Au4Mn [C2/m, monoclinic] by DFT (PBEsol) (remark: not the ground state) => density 17.01 g/cm³, mean distance to the nearest neighbour 2.812 Å, lattice constant a 9.124 Å, lattice constant b 3.942 Å, lattice constant c 6.460 Å, β of the conventional cell 134.9 °; vs measured: Au4Mn (ordered tetragonal, I4/m): density = 16.7 g/cm³
SrMgAg2Ga2 [P-3m1] by DFT (r2SCAN) => density 5.893 g/cm³, mean distance to the nearest neighbour 2.803 Å, lattice constant a 4.527 Å, lattice constant c 7.416 Å, mean distance from the Ag site to its 7 nearest neighbours 2.773 Å
Zn4SSe2Te [Pmm2, orthorhombic] by DFT (r2SCAN) => density 5.174 g/cm³, mean distance to the nearest neighbour 2.422 Å, lattice constant a 4.042 Å, lattice constant b 8.097 Å, lattice constant c 5.679 Å, mean distance from Zn to its 4 nearest neighbours 2.475 Å
GaBPSb [I212121, orthorhombic] by hybrid DFT (HSE06) => density 5.143 g/cm³, mean distance to the nearest neighbour 2.189 Å, lattice constant a 5.320 Å, lattice constant b 5.409 Å, lattice constant c 10.47 Å, mean distance from the B site to its 4 nearest neighbours 2.150 Å
monoclinic BaCO3 by DFT (r2SCAN) => density 4.192 g/cm³, mean distance to the nearest neighbour 1.575 Å, lattice constant a 4.545 Å, lattice constant b 5.307 Å, lattice constant c 6.838 Å, β of the conventional cell 108.6 °; vs measured: BaCO3 (Pnma): density = 4.3 g/cm³ (synthetic)
P2Te2SeS [P-1, triclinic] by DFT (PBEsol) => density 4.786 g/cm³, mean distance to the nearest neighbour 2.311 Å, lattice constant a 6.940 Å, lattice constant b 7.109 Å, lattice constant c 7.238 Å, mean distance from the P site to its first shell of neighbours 2.727 Å
W2Ta2S7Se [P3m1, trigonal] by r2SCAN+D3(BJ) => density 7.515 g/cm³, mean distance to the nearest neighbour 2.445 Å, lattice constant a 3.261 Å, lattice constant c 24.79 Å, mean distance from the W site to its 6 nearest neighbours 2.449 Å
PtRhW [Imm2, orthorhombic] by DFT (r2SCAN) => density 18.10 g/cm³, mean distance to the nearest neighbour 2.717 Å, lattice constant a 2.745 Å, lattice constant b 3.874 Å, lattice constant c 8.314 Å, mean distance from the W site to its 12 nearest neighbours 2.748 Å
Be3Cd5S8 [R3m] by DFT (r2SCAN) => density 4.170 g/cm³, mean distance to the nearest neighbour 2.294 Å, lattice constant a 3.861 Å, lattice constant c 78.27 Å, mean distance from the Be site to its 4 nearest neighbours 2.248 Å
Ca3SeSi2C [Cmmm, orthorhombic] by DFT (r2SCAN) => density 2.301 g/cm³, mean distance to the nearest neighbour 2.368 Å, lattice constant a 6.024 Å, lattice constant b 12.77 Å, lattice constant c 5.015 Å, mean distance from C to its nearest neighbour 1.757 Å
VTaHfC2 [C2, monoclinic] by DFT (r2SCAN) => density 11.09 g/cm³, mean distance to the nearest neighbour 2.133 Å, mean distance from V to its 4 nearest neighbours 2.101 Å, mean distance from Ta to its 4 nearest neighbours 2.122 Å
Li2SiSe3 [Cc, monoclinic] by hybrid DFT (HSE06) => density 3.367 g/cm³, mean distance to the nearest neighbour 2.337 Å, lattice constant a 6.842 Å, lattice constant b 12.53 Å, lattice constant c 6.598 Å, β of the conventional cell 103.5 °
YSc6AlN8 [Cmmm] by hybrid DFT (HSE06) => density 4.553 g/cm³, mean distance to the nearest neighbour 2.192 Å, lattice constant a 6.327 Å, lattice constant b 9.047 Å, lattice constant c 6.341 Å, mean distance from the Al site to its 6 nearest neighbours 2.167 Å
Pt4ZnCuAl2 [Cmmm] by DFT (PBEsol) => density 14.46 g/cm³, mean distance to the nearest neighbour 2.646 Å, lattice constant a 5.630 Å, lattice constant b 6.975 Å, lattice constant c 5.634 Å, mean distance from the Pt site to its 12 nearest neighbours 2.703 Å
InCu2Rh [P4/mmm, tetragonal] by DFT (r2SCAN) => density 10.10 g/cm³, mean distance to the nearest neighbour 2.684 Å, lattice constant a 3.796 Å, lattice constant c 3.935 Å, mean distance from the Rh site to its 12 nearest neighbours 2.717 Å
Y2Se2S [P-1] by DFT (r2SCAN) => density 4.378 g/cm³, mean distance to the nearest neighbour 2.773 Å, lattice constant a 6.988 Å, lattice constant b 6.992 Å, lattice constant c 7.024 Å, mean distance from Se to its 4 nearest neighbours 2.869 Å